compound; system; theory; remark; result
amorphous InGaZnO4 of low density (5.24 g/cm³); "Ga atom (neighbours O at 1.89, 1.92 and 2.02 Å; H at 1.53 Å; nearest metal In at 3.04 Å; 1.53 Å from the defect) at interstitial H (charge -1; as H on metal; nearest metals Ga at 1.5 Å, Ga at 2.8 Å, Zn at 3.0 Å, Ga at 3.1 Å and Zn at 3.7 Å)"; HSE06 on r2SCAN geometries; "such values missed their lab check; a learned potential made the glass; usually not the lowest form at this charge; the sign means little, as η is near 1"; "quadrupole coupling C_Q of ⁷¹Ga -47.8 MHz; field-gradient asymmetry η 0.91"
a-Ga2O3; Ga atom (bonded to 5 O at 1.81 to 2.25 Å), pristine, quenched model 1; r2SCAN with semicore states; "such values missed their lab check; a learned potential made the glass"; quadrupole coupling C_Q of ⁷¹Ga 22.4 MHz
a-InGaZnO (In:Ga:Zn = 1:2:1); "Ga atom (neighbours O at 1.83, 1.83 and 1.85 Å; H at 1.64 Å; nearest metal In at 3.09 Å; 1.64 Å from the defect) at an O vacancy holding one H (charge +1; as H on metal; the missing O was bonded to 1 In, 1 Ga and 1 Zn; nearest metals Ga at 1.7 Å, Zn at 1.9 Å, In at 2.9 Å, Zn at 3.5 Å and Ga at 3.5 Å)"; r2SCAN meta-GGA; "such values missed their lab check; a learned potential made the glass; includes a lasting rearrangement of the glass"; "quadrupole coupling C_Q of ⁷¹Ga 3.8 MHz; field-gradient asymmetry η 0.53"
a-InGaZnO (In:Ga:Zn = 1:3:2); Ga atom (bonded to 4 O at 1.82 to 1.93 Å), pristine, quenched model 4; HSE06 on r2SCAN geometries; "such values missed their lab check; a learned potential made the glass"; quadrupole coupling C_Q of ⁷¹Ga 20.8 MHz